First-principles data

[r2SCAN] lithium thallium antimonide (Li₂TlSb) (space group Fm3̄m): band centre from the valence band top (filled shells, Sb 5p) = -2.00 eV
[r²SCAN+U] FeO₆Si₂Zn (space group C2/c): gap slope with pressure = -25.0 meV/GPa, computed gap slope with log volume = 2.10 eV, computed least direct gap slope with log volume = 2.08 eV, log moment slope with log volume = 0.01, hydrostatic bulk modulus = 84.1 GPa
[r2SCAN] Mg-Zr-Zn compound MgZrZn₁₇ (space group R3m): states at the Fermi level per eV per atom of its element (Zr 4d) = 0.76, states at the Fermi level per eV per atom of its element (Zn 3d) = 0.006
[r2SCAN] TiFeGe (space group I4/mmm): states at the Fermi level = 0.55 per eV per atom
[r²SCAN+rVV10 shifted to the HSE06 gap] C₁₁H₁₆Cl₃N₃OV (space group P2₁): refractive index at long wavelengths = 1.70, electronic permittivity = 2.88, refractive index at 589 nm = 1.72, birefringence at long wavelengths = 0.099, birefringence at 589 nm = 0.105, Abbe number = 41
[r2SCAN] Rh2CrGe (space group I4/mmm): field gradient Vzz (Ge) = -0.49 ×10²¹ V/m², field gradient's asymmetry (Ge) = 0.00, quadrupole coupling size (Ge) = 2.32 MHz, highest NQR line (Ge) = 0.386 MHz
[r²SCAN+rVV10] Na-Au-Bi compound Na₂AuBi (space group Cmcm): hole mass (along c) = 0.086 m_e, hole mass (along b) = 1.2 m_e, hole mass (along a) = 8.6 m_e
[r2SCAN] Ti4PtC2 (space group Cmcm): field gradient Vzz (C) = 0.16 ×10²¹ V/m², field gradient's asymmetry (C) = 0.90
[r²SCAN shifted to the HSE06 gap] potassium zinc plutonium oxide (K₄ZnPu₃O₁₂) (space group Im3̄m): refractive index at long wavelengths = 2.40, electronic permittivity = 5.77, refractive index at 589 nm = 3.64, onset of direct absorption at 1 per μm = 2.09 eV, computed onset above band gap = 0.00 eV, onset of direct absorption at 10 per μm = 2.12 eV
[r2SCAN] barium silver fluoride (BaAgF₄) (space group C2/c): elastic constant (C11) = 24.6 GPa, elastic constant (C12) = 24.2 GPa, elastic constant (C13) = 27.8 GPa, elastic constant (C22) = 66.3 GPa, elastic constant (C23) = 38.4 GPa, elastic constant (C33) = 66.9 GPa
[r2SCAN] Ca2InTaO6 (space group P21/c): elastic constant (C11) = 261 GPa, elastic constant (C12) = 121 GPa, elastic constant (C13) = 101 GPa, elastic constant (C22) = 298 GPa, elastic constant (C23) = 105 GPa, elastic constant (C33) = 273 GPa
[r2SCAN] yttrium chromium gold carbide (Y₂CrAuC) (space group P4/mmm): interband ε2 (0.5 eV) = 13, interband ε2 (0.75 eV) = 15, interband ε2 (1 eV) = 17, interband ε2 (1.25 eV) = 16, interband ε2 (1.5 eV) = 15, interband ε2 (2 eV) = 14